Computed values

DFT-PBE gives In4AsN3 [#215] a lattice parameter a of 5.335 Å.